DFT results

- amorphous In-Ga-Zn oxide (In:Ga:Zn = 1:3:2), O atom (neighbours Zn at 1.95 Å (which has 4 O), Zn at 2.04 Å (4 O), In at 2.10 Å (5 O), In at 2.14 Å (6 O)), defect-free, quenched sample 2, 1 eV broadening, energy scale calibrated to ZnO's measured peak: r2SCAN with a full core hole (remark: not checked against measurements; a learned potential made the glass) peak absorption cross section at the oxygen K edge (1st peak out of 4) 0.96 Mb, maximum cross-section σ_max of O K-edge absorption peak 2 of 4 0.89 Mb, σ_peak (O K-edge XAS, peak 3 of 4) 0.71 Mb, cross section at the 4th of 4 maxima in the O K-edge XANES 0.39 Mb
- amorphous mixed oxide of indium, gallium and zinc in the atomic proportions 5:1:3, O atom (neighbours Ga at 1.83 Å (which has 4 O), In at 2.03 Å (5 O), In at 2.15 Å (6 O)), melt-quench model no. 3, without defects, 1 eV smearing, energy calibration from the experimental ZnO peak position: r2SCAN with a full core hole (remark: not checked against measurements; a learned potential made the glass) peak absorption cross section at the oxygen K edge (1st peak out of 3) 0.85 Mb, maximum cross-section σ_max of O K-edge absorption peak 2 of 3 0.52 Mb, σ_peak (O K-edge XAS, peak 3 of 3) 0.39 Mb
- amorphous InGaZnO4 (cooled at 270 K/ps), O atom (neighbours Zn at 1.93 Å (which has 4 O), Zn at 1.98 Å (5 O), Ga at 2.07 Å (6 O), In at 2.11 Å (6 O)), defect-free, quenched sample 1, 1 eV broadening, energy scale calibrated to ZnO's measured peak: r2SCAN with half a core hole (remark: not checked against measurements; a learned potential made the glass) peak absorption cross section at the oxygen K edge (1st peak out of 3) 1.24 Mb, maximum cross-section σ_max of O K-edge absorption peak 2 of 3 0.82 Mb, σ_peak (O K-edge XAS, peak 3 of 3) 0.88 Mb
- amorphous mixed oxide of indium, gallium and zinc in the atomic proportions 10:1:1, O atom (neighbours In at 2.07 Å (which has 5 O), In at 2.12 Å (5 O), In at 2.16 Å (5 O); 2.6 Å from the defect) at an O vacancy (charge +2; the missing O was bonded to 3 In and 1 Zn; nearest metals Zn at 2.3 Å, In at 2.3 Å, In at 2.4 Å, In at 2.7 Å and Zn at 3.1 Å), broadening width 1 eV, energies corrected to reproduce the experimental peak in ZnO: LAK with a full core hole on r2SCAN geometries (remark: not checked against measurements; a learned potential made the glass) peak absorption cross section at the oxygen K edge (1st peak out of 2) 1.10 Mb, maximum cross-section σ_max of O K-edge absorption peak 2 of 2 0.64 Mb
- amorphous mixed oxide of indium, gallium and zinc in the atomic proportions 4:1:1, O atom (neighbours In at 2.06 Å (which has 5 O), In at 2.10 Å (5 O), In at 2.13 Å (5 O); 2.61 Å from the defect) at an O vacancy (charge 0; the missing O was bonded to 2 In and 2 Ga; nearest metals Ga at 1.5 Å, Ga at 1.7 Å, In at 2.3 Å, In at 2.4 Å and Ga at 3.4 Å), broadening width 1 eV, energies corrected to reproduce the experimental peak in ZnO: LAK with a full core hole on r2SCAN geometries (remark: not checked against measurements; a learned potential made the glass; the structure isn't a minimum in HSE06) peak absorption cross section at the oxygen K edge (1st peak out of 3) 0.89 Mb, maximum cross-section σ_max of O K-edge absorption peak 2 of 3 0.66 Mb, σ_peak (O K-edge XAS, peak 3 of 3) 0.53 Mb
- amorphous In-Ga mixed oxide with a molar In-to-Ga ratio of 3:1, O atom (neighbours In at 2.04 Å (which has 4 O), In at 2.06 Å (5 O), In at 2.09 Å (5 O); 2.54 Å from the defect) at an O vacancy (charge 0; the missing O was bonded to 2 In and 1 Ga; nearest metals Ga at 1.6 Å, In at 2.2 Å, In at 2.6 Å, Ga at 3.0 Å and In at 3.6 Å), broadening width 1 eV, energies corrected to reproduce the experimental peak in ZnO: r2SCAN with a full core hole (remark: not checked against measurements; a learned potential made the glass) peak absorption cross section at the oxygen K edge (1st peak out of 2) 1.11 Mb, maximum cross-section σ_max of O K-edge absorption peak 2 of 2 0.65 Mb
- amorphous In-Ga-Zn oxide (In:Ga:Zn = 1:1:2), O atom (neighbours Zn at 1.83 Å (which has 3 O), Ga at 1.85 Å (4 O), Zn at 1.95 Å (5 O); 3.48 Å from the defect) at an O vacancy (charge +2; the missing O was bonded to 1 Ga and 2 Zn; nearest metals Zn at 2.4 Å, Zn at 2.5 Å, Ga at 3.0 Å, Zn at 3.6 Å and Zn at 3.6 Å), 1 eV broadening, energy scale calibrated to ZnO's measured peak: r2SCAN with a full core hole (remark: not checked against measurements; a learned potential made the glass) peak absorption cross section at the oxygen K edge (1st peak out of 3) 0.93 Mb, maximum cross-section σ_max of O K-edge absorption peak 2 of 3 0.91 Mb, σ_peak (O K-edge XAS, peak 3 of 3) 0.45 Mb
- amorphous mixed oxide of indium, gallium and zinc in the atomic proportions 1:3:6, O atom (neighbours Ga at 1.85 Å (which has 4 O), Ga at 1.96 Å (4 O), Zn at 2.05 Å (4 O), Zn at 2.13 Å (5 O)), melt-quench model no. 1, without defects, 1 eV smearing, energy calibration from the experimental ZnO peak position: r2SCAN with a full core hole (remark: not checked against measurements; a learned potential made the glass) peak absorption cross section at the oxygen K edge (1st peak out of 2) 1.34 Mb, maximum cross-section σ_max of O K-edge absorption peak 2 of 2 0.34 Mb
- amorphous In-Ga oxide (In:Ga = 1:1), O atom (neighbours Ga at 1.87 Å (which has 4 O), Ga at 1.94 Å (5 O), In at 2.23 Å (7 O), In at 2.29 Å (6 O)), defect-free, quenched sample 4, 1 eV broadening, energy scale calibrated to ZnO's measured peak: r2SCAN with a full core hole (remark: not checked against measurements; a learned potential made the glass) peak absorption cross section at the oxygen K edge (1st peak out of 2) 1.38 Mb, maximum cross-section σ_max of O K-edge absorption peak 2 of 2 0.87 Mb
- amorphous mixed oxide of indium, gallium and zinc in the atomic proportions 3:1:2, O atom (neighbours Zn at 1.97 Å (which has 3 O), Zn at 2.00 Å (4 O), Zn at 2.09 Å (4 O), In at 2.10 Å (5 O); 2.43 Å from the defect) at an O vacancy (charge 0; the missing O was bonded to 2 In and 2 Zn; nearest metals Zn at 1.7 Å, In at 2.0 Å, Zn at 2.3 Å, In at 2.5 Å and In at 3.2 Å), broadening width 1 eV, energies corrected to reproduce the experimental peak in ZnO: LAK with a full core hole on r2SCAN geometries (remark: not checked against measurements; a learned potential made the glass; it may ionize in a larger cell) peak absorption cross section at the oxygen K edge (1st peak out of 3) 0.90 Mb, maximum cross-section σ_max of O K-edge absorption peak 2 of 3 0.54 Mb, σ_peak (O K-edge XAS, peak 3 of 3) 0.48 Mb
- amorphous In-Zn oxide (In:Zn = 1:3), O atom (neighbours Zn at 1.97 Å (which has 4 O), Zn at 2.00 Å (4 O), Zn at 2.05 Å (4 O), Zn at 2.16 Å (4 O); 1.97 Å from the defect) at an O vacancy (charge +2; the missing O was bonded to 2 In and 2 Zn; nearest metals Zn at 1.8 Å, Zn at 2.4 Å, In at 2.6 Å, Zn at 2.6 Å and In at 2.7 Å), 1 eV broadening, energy scale calibrated to ZnO's measured peak: r2SCAN with half a core hole (remark: not checked against measurements; a learned potential made the glass) peak absorption cross section at the oxygen K edge (1st peak out of 4) 1.11 Mb, maximum cross-section σ_max of O K-edge absorption peak 2 of 4 1.01 Mb, σ_peak (O K-edge XAS, peak 3 of 4) 0.62 Mb, cross section at the 4th of 4 maxima in the O K-edge XANES 0.56 Mb